Computed values

Compound, Symmetry, Functional, Bulk modulus [GPa]
TiNiSi4, R-3m, r²SCAN, 141